optB88-vdW on rev-vdW-DF2 geometries gives an ordered monolayer of the phosphonic acid C4H11O3P (R-PO(OH)2 → RPO3H* + ½ H2, R = butyl) on Cu(100) (clean surface) (Γ = 3.94 molecules nm⁻², 1/cell) (remark: this kind of calculation missed its lab check; such changes were mostly too negative; noisy by about 0.05 eV) a work function change upon coating of -1.23 eV.